[LAK on r2SCAN geometries] amorphous InGaZnO4 with a low mass density of 5.53 g cm⁻³, O atom (bonded to 1 In and 2 Ga at 1.80 to 2.08 Å), defect-free quenched configuration #7 (remark: such values missed their lab check; a learned potential made the glass): quadrupole coupling C_Q of ¹⁷O = 4.98 MHz